Simulation summary

When a V(Mg) center in magnesium monoxide [Fm3̄m, no. 225] (charge +2, spin 2, about D4h symmetry, nucleus: Mg with 6 O at 2.07 to 2.14 Å, 2.14 Å from the atom with the most spin, mean of 8 alike) is calculated with PBEsol on HSE06 geometries (remark: HSE06, which gave the structure, may spread the hole too far; not a gapped ground state in this method), the C_Q(²⁵Mg) is 0.81 MHz and the integrated spin magnetization in the atom's Voronoi volume is -0.005 electrons.